First-principles data

According to HSE06 at r²SCAN's lattice, the silicon–zirconium complex (Si_{Hf}–Zr_{Hf}) in baddeleyite-type hafnium(IV) oxide (charge state -1, C1 symmetry) has a mean separation of the defect's silicon atom from 3 neighbouring oxygen atoms of 1.674 Å.